formula; space group; case; functional; remark; result; measured
WO3; P4/nmm; -3% biaxial strain in the (001) plane, other dimensions held; GW (G0W0@PBE); -; calculated band gap E_g 1.25 eV; unstrained WO3 (monoclinic, P21/c): band gap 2.8 eV
GeSi2O6; C222; on the lattice of SnSi2O6; mBJ; doubtful; hole effective mass (harmonic mean over directions) 4.118 m₀; -
monoclinic In5AlPAs5; Pm; -; revTPSS; -; calculated band gap E_g 0.20 eV; -
AuIn2; P-3m1; -; PBEsol; -; minimum optical phonon frequency ω_min at the Γ point (imaginary modes negative) 65.86 cm⁻¹; -
rhombohedral LuY3O6; R3; -; MACE-MPA-0 (machine-learned potential); -; volume per atom 14.6 Å³/atom; -
monoclinic NiCo2RuSi8; Cm; under +2.25% shear between [010] and [001]; PBE; -; "mean nearest-neighbour (NN) spacing 2.326 Å; smallest first-neighbour distance of nickel 2.343 Å; longest Ni–neighbour distance in the first coordination sphere 2.395 Å"; -
monoclinic CoFe2Mn2; Cm; +3.6% equibiaxial strain in (001), other strain components zero; PBEsol; doubtful; "mean nearest-neighbour (NN) spacing 2.440 Å; smallest first-neighbour distance of iron 2.445 Å; longest Fe–neighbour distance in the first coordination sphere 2.540 Å"; -
trigonal GeSi3; P3m1; -; PBEsol; -; volume per atom 21.0 Å³/atom; -